DFT results

## SrGaPbH (P3m1)
r2SCAN results
enthalpy of formation: -0.48 eV/atom

## tungsten(V) oxytrichloride (WOCl3) (Immm)
r2SCAN+rVV10 results
enthalpy of formation: -1.48 eV/atom
measured: WOCl3 (phase not stated): formation enthalpy = -694.1 kJ/mol, or -1.439 eV/atom (single crystal)

## tricalcium dibismuthide (Ca3Bi2) (R-3c)
r2SCAN+rVV10 results
enthalpy of formation: -0.95 eV/atom
measured: Ca3Bi2 (phase not stated): formation enthalpy = -126 kcal/mol, or -1.093 eV/atom (298 K)

## La2AuN2F (P2/m)
r2SCAN results
enthalpy of formation: -1.41 eV/atom

## CaTiN2 (P21/c)
PBE results
enthalpy of formation: -1.34 eV/atom

## Sr2InO3Br (P4/nmm)
r2SCAN+rVV10 results
enthalpy of formation: -2.54 eV/atom

## Cs2AgCrI6 (Fm-3m)
r2SCAN+rVV10 results
enthalpy of formation: -1.03 eV/atom

## Na2ZnSnO4 (Pc)
PBE results
enthalpy of formation: -1.56 eV/atom

## Cs2PdBr5 (I4/mmm)
HSEsol results
enthalpy of formation: -1.25 eV/atom

## Co2P (Amm2)
r2SCAN results
enthalpy of formation: -0.39 eV/atom
measured: Co2P (Pnma): formation enthalpy = -188 kJ/mol (298 K)

## NiIr5Si4 (P3m1)
r2SCAN results
enthalpy of formation: -0.36 eV/atom

## MnFe4Ru7Ga4 (P-43m)
r2SCAN results
enthalpy of formation: -0.23 eV/atom